crystal  space group  method  result  experiment
YInSe3  R3m  r2SCAN+rVV10  In–Se nearest-neighbor distance 2.53 angstrom; Y–Se nearest-neighbor distance 2.78 angstrom  -
Na3LaI6  C2  r2SCAN+rVV10  ⟨q_Bader⟩(Na) 0.87 e; ⟨q_Bader⟩(La) 1.89 e; ⟨q_Bader⟩(I) -0.75 e  -
Li4RuTcO6  C2  r2SCAN shifted to the HSE06 gap  static refractive index n(0) 2.44; high-frequency dielectric constant 5.97; refractive index at a wavelength of 589 nm 2.80; birefringence in the long-wavelength limit 0.627; Δn at 589 nm 0.930; direct optical absorption onset E_onset at 1 μm⁻¹ 2.15 eV  -
PtMn3  P-4m2  r²SCAN  relative change in magnetic moment per unit volumetric strain, (dM/M)/(dV/V) 0.60; bulk modulus B 121 GPa  PtMn3 (Pm-3m): bulk modulus = 111 GPa